C<sub>7</sub>H<sub>10</sub>O<sub>5</sub> (P2<sub>1</sub>, #4) by r²SCAN+D3(BJ) (remark: without LO-TO splitting) => ω<sub>max</sub>(Γ) 3334 cm^-1
Sc4TiMnCu6 (P-3m1) by PET-OMat-S (machine-learned potential) (remark: without LO-TO splitting) => ω<sub>max</sub>(Γ) 275 cm^-1